## clean W(110), reaction [C2H5O]* + HfI4 → I* + [C2H5O]HfI3 at a full inhibitor layer of ethanol (bound by EtOH → C2H5O* + ½ H2; 6.7 per nm²), less one molecule per cell,, 1.48 nm² of surface per supercell
r2SCAN+rVV10 results
remark: not checked against measurements; the reference layer relaxed to a lower form; the separated products may be too high
ΔE_rxn (separated reactants → separated products): -1.17 eV

## reaction Rh(cyclo[CH2CHCHCHCHCH])(MeCp)* → Rh(MeCp)* + cyclo[CH2CHCHCHCHCH]* on Rh(211)
rev-vdW-DF2 results
remark: this method puts whole depositions too far uphill; a bond is so stretched that an adsorbate may be little more than its pieces
reaction energy with each species adsorbed separately: -0.36 eV